HSE06 gives the (100) surface of BaSnNb2O8 (space group C2/m) (9.0 Å film) an electron affinity of 4.10 eV.

PBEsol predicts that Ag<sub>2</sub>PO<sub>4</sub> (space group #70) has an a of 5.275 angstrom, a length of lattice vector b of 11.78 angstrom, a unit-cell parameter c of 11.81 angstrom, a density of 5.623 g/cc, an average distance from each atom to its closest neighbor of 1.712 angstrom and a shortest interatomic distance d<sub>min</sub> of 1.552 angstrom.

PBEsol gives Fe<sub>2</sub>Pt<sub>2</sub>Ni<sub>5</sub> (space group #12) a lowest optical-branch frequency at the BZ center (negative for an imaginary mode) of 69.96 cm-1.

PBEsol gives the (010) surface of IrRh2In3 (space group Cmmm) (19.7 Å film) a surface energy σ of 1.45 J m⁻².

r2SCAN gives Co substituting for Cu in Cu6GaO8 (space group I4/mmm) (1 in 12) (remark: doubtful: the cells may be in different spin or electronic states, so their differences needn't come from the stated change) a N(E) within ~0.4 eV of E<sub>F</sub> of 0.200 states/eV per atom.

PBEsol gives gold on the nickel site (AuNi) in B2 NiMn (space group #221) (site fraction 1/16) a N(E) within ~0.4 eV of E<sub>F</sub> of 0.804 states/eV per atom, a spin polarization ratio near the Fermi energy of -44.44 %, a total magnetization of the cell of 68.21 μ_B and a largest local magnetic moment (spin contribution) of 3.437 μ_B.

PET-MAD-S 1.6 (machine-learned potential) predicts that the neutral gold vacancy (VAu) (next to 5 In and 1 Sb) in Au<sub>4</sub>In<sub>3</sub>Sb (space group #139) (32-atom cell, μ<sub>i</sub> = μ<sub>i</sub>(pure element)) has a formation enthalpy of 0.54 eV.

LDA predicts that a (001) thin film of Cr<sub>2</sub>ZrS<sub>4</sub> (~11 Å thick, indexed on the ordered crystal's axes, outermost S replaced by O) has a magnetic moment per atom of 0.63 μB/atom.

r2SCAN gives Pt<sub>3</sub>Cu<sub>2</sub>In (space group #65) an E<sub>form</sub> of -0.34 eV per atom.

PET-OMat-S (machine-learned potential) predicts that CoFePd3Ni3 (space group P4mm) has a volume of 12.7 Å³ per atom.

r²SCAN+SOC gives the neutral gallium vacancy (VGa) in ZrAuGa<sub>2</sub> (space group #123) (32-atom cell, μ<sub>i</sub> = μ<sub>i</sub>(pure element)) a formation enthalpy of 1.44 eV.

r²SCAN+SOC gives the (11-20) surface of Zr2GaC (space group R3m) (9.9 Å film) a work function φ of 2.74 eV.